| Crystal | Space group | Case | Method | Result | experiment |
|---|---|---|---|---|---|
| Mg8Ni7RuRh8In8 | I-4m2 | (101) slab, NSP calculation | r²SCAN | γ_surf 1.67 J m-2 | - |
| BaW2O6 | C2/m | - | r2SCAN+U | density 7.08 g/cm3 | - |
| Mg11InSe8S4 | P1 | NSP calculation | HSEsol | computed E_gap 1.37 eV | - |
| CdInAsTe | R3m | - | r2SCAN+rVV10 | net magnetization 0.00 Bohr magnetons per atom | - |
| PdO | Fm-3m | - | r²SCAN | net magnetization 0.00 Bohr magnetons per atom | - |
| AlZrTe3Cl | P-3m1 | - | r2SCAN+D4 | density 4.65 g/cm3; energy above the lowest-energy combination of other phases 17 meV atom⁻¹; DOS at EF 0.06 per eV per atom | - |
| InAlS2 | C2/c | - | HSE | computed minimum direct band gap 2.32 eV; computed Eg^SOC 2.25 eV | - |
| monoclinic La2SiO5 | - | - | r2SCAN, of the electrons alone, at long wavelengths | refr. index 1.906; linear birefringence 0.041 | refractive index = 1.875 (at 589 nm, greatest principal value) |
| Sc2Zr3Te6 | P-3m1 | - | r2SCAN+rVV10 | shear modulus G 36 GPa; modulus of elasticity 91 GPa | - |
| Hf6Cd4Tl2N3 | P3m1 | - | r²SCAN | net magnetization 0.00 Bohr magnetons per atom | - |
| Sr2Ni2GeP | Cmc21 | (100) surface | RPBE | H adsorption energy (RPBE) -0.17 eV | - |
| Sc2TaW5Re | I4mm | - | r²SCAN | bulk modulus B0 166 GPa | - |